* InSbSe$_4$ [P2/m]: vdW-DF3-opt2 density 6.16 g/cm³, energy above competing phases 80 meV/atom, states at Fermi level 0.57 per eV per atom
* GaLaTe$_2$ [P2$_1$/m]: r2SCAN+rVV10 density 6.56 g/cm³, energy above competing phases 23 meV/atom, cohesive energy 4.33 eV/atom